Simulation summary

DFT-LDA predicts that HfO₂, tetragonal, S.G. P42/nmc, N on 3.12% of anion sites, compensating O vacancies on 1.56% of O sites (in-plane lattice fixed to that of the (111)-oriented polar phase under -2% biaxial strain, own lowest-energy orientation, Hf₃₂O₆₁N₂ supercell) (remark: not checked against measurements; the tetragonal cell is distorted, and is tetragonal only on average) has a minimum pseudocubic lattice parameter of 5.016 Å, an intermediate pseudocubic lattice parameter of 5.020 Å and a longest pseudocubic lattice parameter of 5.111 Å. DFT-LDA predicts that tetragonal (P42/nmc) Hf0.5Zr0.5O2 with Y on 3.12% of the cation sites, Sc on 3.12% of the cation sites and compensating vacancies on 1.56% of the O sites (stress-free, one quasi-random Hf15Zr15YScO63 cell) (remark: not checked against measurements) has a minimum pseudocubic lattice parameter of 5.023 Å, an intermediate pseudocubic lattice parameter of 5.026 Å and a longest pseudocubic lattice parameter of 5.093 Å. DFT (PBEsol) predicts that the P21/c monoclinic phase of HfO₂ with B dopants at 6.25% of cation sites and charge-neutralizing O vacancies at 1.56% of sites (zero stress, one Hf₃₀B₂O₆₃ special quasirandom structure (SQS)) (remark: not checked against measurements) has a minimum pseudocubic lattice parameter of 5.100 Å, an intermediate pseudocubic lattice parameter of 5.136 Å and a longest pseudocubic lattice parameter of 5.300 Å. DFT (PBEsol) gives HfO₂, tetragonal, S.G. P42/nmc, cation sites 12.5% Sc and 12.5% Nb (zero stress, one Hf₂₄Sc₄Nb₄O₆₄ special quasirandom structure (SQS)) (remark: not checked against measurements) a minimum pseudocubic lattice parameter of 5.039 Å, an intermediate pseudocubic lattice parameter of 5.043 Å and a longest pseudocubic lattice parameter of 5.175 Å. DFT (PBEsol) gives Be-doped tetragonal (P42/nmc) Hf₀.₅Zr₀.₅O₂ with Be on 3.12% of cation sites and compensating vacancies on 1.56% of O sites (zero stress, one Zr₁₆Hf₁₅BeO₆₃ special quasirandom structure (SQS)) (remark: not checked against measurements) a minimum pseudocubic lattice parameter of 5.061 Å, an intermediate pseudocubic lattice parameter of 5.063 Å and a longest pseudocubic lattice parameter of 5.175 Å. r2SCAN meta-GGA gives Ce-substituted HfO₂ (monoclinic, P21/c) with a Ce cation fraction of 6.25% (coherent with the (001) plane of the polar phase at -1% biaxial strain, in its own most stable orientation, one SQS supercell (Hf₃₀Ce₂O₆₄)) (remark: not checked against measurements) a minimum pseudocubic lattice parameter of 5.007 Å, an intermediate pseudocubic lattice parameter of 5.216 Å and a longest pseudocubic lattice parameter of 5.346 Å. r2SCAN+rVV10 predicts that HfO₂, tetragonal, S.G. P42/nmc, cation sites 6.25% Lu and 6.25% Nb (zero stress, one Hf₂₈Lu₂Nb₂O₆₄ special quasirandom structure (SQS)) (remark: not checked against measurements) has a minimum pseudocubic lattice parameter of 5.058 Å, an intermediate pseudocubic lattice parameter of 5.069 Å and a longest pseudocubic lattice parameter of 5.182 Å. r2SCAN meta-GGA gives tetragonal (P42/nmc) ZrO₂ doped with 12.5 at.% Ce (cation basis) (coherent with the (111) plane of the polar phase at -2% biaxial strain, in its own most stable orientation, one SQS supercell (Zr₂₈Ce₄O₆₄)) (remark: not checked against measurements) a minimum pseudocubic lattice parameter of 5.125 Å, an intermediate pseudocubic lattice parameter of 5.130 Å and a longest pseudocubic lattice parameter of 5.277 Å.